* β-Si3N4(0001) surface with 6.0 NH2 and 6.0 NH groups per nm², C atom (in a molecule with no bond to the surface; bonded to N and 3 C; one of 2 alike) of intact adsorbed W(NtBu)2(NMe2)2, coverage 0.67 per nm²: r2SCAN+rVV10 carbon–nitrogen bond length 1.44 Å, d(C–C) 1.53 Å, vertical position with respect to the top non-H surface atom prior to adsorption 3.6 Å
* free-standing rutile (P42/mnm) TiO2(110) slab with 6 cation layers, 2×1 cell, bare, doped with 1 N for O and 1 F for O per 38 Å² cell, dopants in the middle layers: PBEsol on r2SCAN+rVV10 geometries (remark: not checked against measurements) N substitution energy, HF and NH3 consumed and H2O produced 1.458 eV per N, magnitude of the dopant-induced change in the vacuum potential step across the slab 0.12 eV
* Ti2AlN (P63/mmc, no. 194), one C atom captured by the Ti monovacancy, C next to 3 Al and 3 Ti, including the vacancy's formation, C taken from diamond, removed Ti referred to the pure element: r²SCAN (remark: not checked against measurements; a site further from the vacancy may bind it more) energy of solution ΔE_sol (ZPE not included) 4.67 eV
* glassy LaAlO3, reaction Al-O + H2 → Al-H + H-O of one molecule with one Al-O bond, at one 1.71 Å bond picked for a low product, with the attacked Al bonded to 4 O, and the leaving O to 1 Al and 2 La at angles of 128° and 130° to the bond: PBE0-D3(BJ) on r2SCAN+rVV10 geometries (remark: a learned potential made the glass) calculated band gap at Γ of the host cell before the molecule is added 5.87 eV
* α-cristobalite SiO2(101) with a single-silanol surface concentration of 4.9 × 10¹⁴ cm⁻², reaction O-SiH3* + H2Se → O-SiH2(SeH)* + H2 (co-reactant's ligand exchange; following O-H* + SiH3(NiPr2) → O-SiH3* + HNiPr2; the grafted Si is bonded to one O of the surface), 1.63 nm² cell: HSE06-D3(BJ)//r2SCAN+rVV10 calculated electronic gap of the thin slab model with its surface states prior to the reaction step 7.51 eV, pre-reaction HOMO level of the slab relative to E_vac -8.85 eV, lowest unoccupied orbital energy of the unreacted slab on the vacuum scale -1.34 eV, calculated E_LUMO − E_HOMO of the thin slab in the TS configuration (surface states counted) 5.04 eV, calculated thin-slab band gap including surface states after the reaction and removal of any gaseous product 5.93 eV, slab HOMO energy vs. vacuum after reaction (any gas-phase product removed) -7.25 eV
* amorphous In-Ga-O with In:Ga = 1:2, Ga atom (bonded to 4 O; to 5 O without the defect; 2.08 Å from the defect) at an O vacancy (charge +2; the missing O was bonded to 1 In and 2 Ga; nearest metals Ga at 2.1 Å, In at 2.1 Å, Ga at 2.2 Å, Ga at 2.6 Å and Ga at 3.4 Å): LAK on r2SCAN geometries (remark: such values missed their lab check; a learned potential made the glass) C_Q (e²qQ/h) of ⁷¹Ga 22.3 MHz
* a Si vacancy with added H near the interface of HfO2/SiO2 on Si0.75Ge0.25(001) strained to Si, 3.1 Å into the Si0.75Ge0.25 from interface 1, the upper (001) face of Si0.75Ge0.25 against SiO2: r²SCAN (remark: one site in one model; this method missed its lab check) equilibrium Si-H bond length, charge state -1 1.494 Å, harmonic Si-H stretch wavenumber, charge state -1 2082 cm-1, Si-H stretching-mode wavenumber including anharmonicity, charge state -1 1967 cm-1, harmonic Si-D stretch wavenumber at charge state -1 1498 cm-1, ν_anh(Si-D), charge -1 1439 cm-1
* a shorted capacitor of wurtzite ZnO (0001) between RuAl(110) electrodes, 8 cation planes thick, CsCl-type RuAl strained to fit the film, abrupt single-domain model: RPBE on r2SCAN+rVV10 geometries (remark: the same calculation in r2SCAN+rVV10 missed its lab check; the electrode is strained by up to 6.2%; an electrode reconstructed; carriers spilled into the film in r2SCAN+rVV10, so barriers and fields reflect a pinned band edge, not the interface; includes any change in the interface's bonding) Φ_n(P away from electrode) − Φ_n(P toward electrode) -1.09 eV
* amorphous In-Ga-Zn-O (In:Ga:Zn = 2:1:3), Zn atom (bonded to 4 O at 1.90 to 2.06 Å) (the lower in coupling of 2 such), defect-free, quenched sample 5: r2SCAN with semicore states (remark: such values missed their lab check; a learned potential made the glass) ⁶⁷Zn quadrupolar coupling constant C_Q 17.9 MHz
* cobalt disilicide (Fm-3m, no. 225), cleavage along a (111) plane doped with Sc at Co sites, fluorite-type structure, 2.05 Sc per nm² or 1 per 4 primitive cells of the plane, neutral cell, cut between atomic planes 1.53 Å apart, with Si outermost on both sides, with Sc on the relaxed surface after cleaving: r²SCAN Bader charge on Sc 1.52 e, shortest scandium-silicon distance 2.81 Å, Sc height above the topmost host atom -0.40 Å
* clean monoclinic ZrO2(-111) surface, surface Zr atom (bonded to 6 O, and to I of the adsorbate; 1.4 Å below the adsorbate-free surface's top heavy atom; one of 4 alike) beside reacted TiI4 (split into I3Ti (on O and Zr) and I (on Zr)), coverage 0.75 per nm²: r2SCAN ΔSCF on r2SCAN+rVV10 geometries (remark: its lab check passed, but had no case like this; other products may be lower; less sure for a transition metal in a compound) Zr 3d5/2 CLS relative to the substrate component 0.04 eV, initial-state component of the Zr 3d5/2 binding energy shift with respect to the substrate line 0.15 eV, final-state component of the Zr 3d5/2 CLS (referenced to the substrate line) -0.11 eV
* gas-phase abstraction Ru(CH2CHCH2)2(cod) + OH → Ru(cyclo[CH2CH2CHCHCH2CHCHCH])(CH2CHCH2)2 + H2O, cod: 1,5-cyclooctadiene: transition-state theory with Eckart tunneling on ωB97M-V//ωB97X-D3(BJ) (remark: not checked against measurements; overstated, as the saddle lies below the reactants) log10 of the high-pressure-limit rate constant (cm³ molecule⁻¹ s⁻¹) at 100 °C -12.1, log10 of the high-pressure-limit rate constant (cm³ molecule⁻¹ s⁻¹) at 200 °C -12.2, log10 of the high-pressure-limit rate constant (cm³ molecule⁻¹ s⁻¹) at 300 °C -12.2, log10 of the high-pressure-limit rate constant (cm³ molecule⁻¹ s⁻¹) at 400 °C -12.2